crystal & system & functional & remark & reaction energy of ligand uptake [eV] \\
\hline
(110)-oriented ZnF$_{2}$ surface & reaction Zn* + F* + Sn(acac)2(g) → Zn(acac)* + SnF(acac)(g) at a top Zn atom (originally bonded to 5 F), 1.65 nm² cell & RPBE//r2SCAN+rVV10 & not checked against measurements & -0.08 \\
fluorinated monoclinic HfO$_{2}$($\bar{1}$11) surface at a F coverage of 18.3 nm⁻² & reaction Hf* + F* + C2H6(g) → Hf(C2H5)* + HF(g) at a top Hf atom (originally bonded to already come out onto the surface, 6.3 Å from its site, and has 6 F), in a rebuilt form of the surface, 1.31 nm² cell & r2SCAN+rVV10 & not checked against measurements; the surface has many rebuilt forms, and lower ones may exist; the surface is metastable, as it has a lower form & 2.41 \\